Calculated properties

We ran MACE-MPA-0 (machine-learned potential) on MnCu2Zn (space group P4/mmm) (-1% biaxial strain in the (001) plane) (remark: doubtful: it relaxed to a cell whose proportions differ from the given one's by over 8%) and found that its strain energy is 0.190 meV atom⁻¹ and its average in-plane normal stress (+ tensile, − compressive) is -0.239 GPa.
We ran PET-MAD-S 1.6+D3(BJ) (machine-learned potential) on C17H15NO4 (space group #1) (-2% biaxial strain parallel to (001)) and found that its strain energy is 0.200 meV atom⁻¹ and its average in-plane normal stress (+ tensile, − compressive) is -0.213 GPa.